Task: estimate the DFT (r2SCAN) result for NaLi2Se3S6 [Imm2].
Answer: nearest-neighbor distance averaged over S atoms 2.138 Å

Task: estimate the hybrid DFT (HSE06) result for BaAg₂SiSe₂S₂ [Fmm2].
Answer: nearest-neighbor distance averaged over S atoms 2.121 Å

Task: estimate the r²SCAN+D3(BJ) result for InGaTe2S [Cm].
Answer: nearest-neighbor distance averaged over S atoms 2.364 Å and nearest-neighbor distance averaged over Te atoms 2.604 Å

Task: estimate the DFT (r2SCAN) result for Bi₄As₂SeS₃ [Cm].
Answer: nearest-neighbor distance averaged over S atoms 2.605 Å and nearest-neighbor distance averaged over Se atoms 2.681 Å

Task: estimate the DFT (r2SCAN) result for InHOS [P2₁/m].
Answer: nearest-neighbor distance averaged over S atoms 2.257 Å

Task: estimate the DFT (r2SCAN) result for Ba2SeS2 [Cmc21].
Answer: nearest-neighbor distance averaged over S atoms 2.722 Å

Q: What does DFT (r2SCAN) give for Fr₂Se₂S [Cmc2₁]?
A: The nearest-neighbor distance averaged over S atoms is 2.245 Å.

Q: What does DFT (PBEsol) give for Y₂Cu₂Te₃S [Cm]?
A: The nearest-neighbor distance averaged over S atoms is 2.250 Å and the nearest-neighbor distance averaged over Te atoms is 2.587 Å.

Task: estimate the hybrid DFT (HSE06) result for Ba₄Se₃SI₄ [C2].
Answer: nearest-neighbor distance averaged over S atoms 2.243 Å and nearest-neighbor distance averaged over Se atoms 2.329 Å

Q: What does r²SCAN+D3(BJ) give for Sr₂H₄SeS₃ [Cm]?
A: The nearest-neighbor distance averaged over S atoms is 1.342 Å and the nearest-neighbor distance averaged over Se atoms is 1.459 Å.

Task: estimate the DFT (r2SCAN) result for CuAg2C3N3S3 [Cm].
Answer: nearest-neighbor distance averaged over S atoms 1.657 Å